{"compound": "Al2SiO5", "space_group": "C2/c", "method": "DFT-LDA", "remark": "doubtful: it includes the strain energy of another functional's geometry", "energy relative to the P-1 phase [meV atom⁻¹]": 37.68}
{"compound": "AgAl3", "space_group": "C2/m", "system": "started as C2/m", "method": "EAM (force field)", "energy relative to the P-1 phase [meV atom⁻¹]": 0.00}
{"compound": "AlCu", "space_group": "#166", "method": "PBE+D3", "remark": "doubtful: it includes the strain energy of another functional's geometry", "energy relative to the P-1 phase [meV atom⁻¹]": 62.82}